DFT results

At the HSE level, C on Si's site next to S on Si's site in diamond cubic Si (Fd-3m) (in its lowest form at each charge) shows a lowest eigenvalue of the elastic dipole tensor in charge state +1, with the Fermi level at the VBM (positive for lattice expansion) of -16.9 eV, an intermediate principal component of the defect elastic dipole in charge state +1, Fermi energy at the valence-band maximum, positive for a defect that expands the host of -16.9 eV and a maximum principal elastic dipole, charge +1, E_F − E_VBM = 0 (positive for expansion) of 3.2 eV. According to HSE, the La_Hf–V_O center in o-hafnium oxide (No. 29) (in its lowest form at each charge) (remark: the supercell may bias an open shell's anisotropy; not checked against measurements) has a minimum principal component of the elastic dipole tensor for q = 0 (positive = expansive) of 9.7 eV, a second-largest principal component of the elastic dipole tensor for charge state 0 (positive if the defect expands the lattice) of 12.5 eV and a highest principal component of the elastic dipole tensor, P_max (charge state 0, positive for expansion of the host) of 14.3 eV. At the DD-r²SCAN level, the Bi_Ge–F_i center in germanium (Ge) (in its lowest form at each charge) shows a minimum principal component of the elastic dipole tensor for q = 0 (positive = expansive) of 11.0 eV, a second-largest principal component of the elastic dipole tensor for charge state 0 (positive if the defect expands the lattice) of 11.0 eV and a highest principal component of the elastic dipole tensor, P_max (charge state 0, positive for expansion of the host) of 12.2 eV. According to HSEsol, the La_Hf–P_Si center in hafnium silicate (HfSiO4) (No. 141) (in its lowest form at each charge) (remark: the supercell may bias an open shell's anisotropy; not checked against measurements) has a lowest eigenvalue of the elastic dipole tensor in charge state +1, with the Fermi level at the VBM (positive for lattice expansion) of 19.4 eV, an intermediate principal component of the defect elastic dipole in charge state +1, Fermi energy at the valence-band maximum, positive for a defect that expands the host of 20.3 eV and a maximum principal elastic dipole, charge +1, E_F − E_VBM = 0 (positive for expansion) of 23.9 eV. At the r²SCAN level, the C_N–H_i center in sinoite (disilicon dinitride oxide) (in its lowest form at each charge) (remark: not checked against measurements) shows a minimum principal component of the elastic dipole tensor for q = 0 (positive = expansive) of -0.2 eV, a second-largest principal component of the elastic dipole tensor for charge state 0 (positive if the defect expands the lattice) of 2.3 eV and a highest principal component of the elastic dipole tensor, P_max (charge state 0, positive for expansion of the host) of 4.3 eV. At the r²SCAN level, a Pt_i center in cubic scandium oxide (in the lowest form on its migration path) (remark: a rival form or path lies close; not checked against measurements) shows a lowest eigenvalue of the elastic dipole tensor in charge state +2, with the Fermi level at the VBM (positive for lattice expansion) of 7.2 eV, an intermediate principal component of the defect elastic dipole in charge state +2, Fermi energy at the valence-band maximum, positive for a defect that expands the host of 12.4 eV and a maximum principal elastic dipole, charge +2, E_F − E_VBM = 0 (positive for expansion) of 30.5 eV. At the HSE level, the S_O–V_O center in β-gallium oxide (in its lowest form at each charge) (remark: not checked against measurements) shows a lowest eigenvalue of the elastic dipole tensor in charge state +2, with the Fermi level at the VBM (positive for lattice expansion) of 11.4 eV, an intermediate principal component of the defect elastic dipole in charge state +2, Fermi energy at the valence-band maximum, positive for a defect that expands the host of 19.0 eV and a maximum principal elastic dipole, charge +2, E_F − E_VBM = 0 (positive for expansion) of 25.3 eV. According to DD-r²SCAN, Sn on In's site next to Zn on Ga's site in CuAu-I ordered InGaAs2 (P-4m2) (an ordered alloy, in its lowest form at each charge) (remark: not checked against measurements) has a minimum principal component of the elastic dipole tensor for q = 0 (positive = expansive) of -0.7 eV, a second-largest principal component of the elastic dipole tensor for charge state 0 (positive if the defect expands the lattice) of 0.3 eV and a highest principal component of the elastic dipole tensor, P_max (charge state 0, positive for expansion of the host) of 0.5 eV. At the r²SCAN level, the Sc_Mg–Sc_Mg center in magnesium oxide (MgO) (in its lowest form at each charge) (remark: the pair may not be bound; not checked against measurements) shows a lowest eigenvalue of the elastic dipole tensor in charge state +2, with the Fermi level at the VBM (positive for lattice expansion) of 11.1 eV, an intermediate principal component of the defect elastic dipole in charge state +2, Fermi energy at the valence-band maximum, positive for a defect that expands the host of 11.3 eV and a maximum principal elastic dipole, charge +2, E_F − E_VBM = 0 (positive for expansion) of 11.7 eV. At the DD-r²SCAN level, the Ga_Si–O_C center in 4H-silicon carbide (in its lowest form at each charge) (remark: not checked against measurements) shows a minimum principal component of the elastic dipole tensor for q = 0 (positive = expansive) of 2.9 eV, a second-largest principal component of the elastic dipole tensor for charge state 0 (positive if the defect expands the lattice) of 4.3 eV and a highest principal component of the elastic dipole tensor, P_max (charge state 0, positive for expansion of the host) of 15.8 eV. At the DD-r²SCAN level, the Ga_Hf–N_O center in ordered Hf0.5Zr0.5O2 (No. 7) (an ordered alloy, in its lowest form at each charge) (remark: the supercell may bias an open shell's anisotropy; not checked against measurements) shows a lowest eigenvalue of the elastic dipole tensor in charge state +1, with the Fermi level at the VBM (positive for lattice expansion) of 1.0 eV, an intermediate principal component of the defect elastic dipole in charge state +1, Fermi energy at the valence-band maximum, positive for a defect that expands the host of 4.6 eV and a maximum principal elastic dipole, charge +1, E_F − E_VBM = 0 (positive for expansion) of 7.5 eV. According to HSEsol, the Zn_Al–Zr_Al center in α-alumina (in its lowest form at each charge) (remark: the supercell may bias an open shell's anisotropy; not checked against measurements) has a lowest eigenvalue of the elastic dipole tensor in charge state -1, with the Fermi level at the VBM (positive for lattice expansion) of 20.1 eV, an intermediate principal component of the defect elastic dipole in charge state -1, Fermi energy at the valence-band maximum, positive for a defect that expands the host of 31.3 eV and a maximum principal elastic dipole, charge -1, E_F − E_VBM = 0 (positive for expansion) of 35.1 eV.